First-principles data

Q: What does rev-vdW-DF2 give for AlI₃ on NiAl(110) with mixed Al/Ni termination and a dmap precoverage of 2.4 per nm² (1.64 nm² cell, dmap: 1-dimethylamino-2-propoxide) (remark: it may split as it lands; the layer has a lower arrangement that the search missed)?
A: The shortest Al-Ni distance (adsorbate Al, surface Ni) is 2.33 angstrom, the shortest Al(adsorbate)–Al(surface) bond length is 2.95 angstrom, the shortest I-Ni distance (adsorbate I, surface Ni) is 2.70 angstrom, the shortest I-Al distance (adsorbate I, surface Al) is 2.97 angstrom and the d_max(Al-I) within the adsorbate is 2.79 angstrom.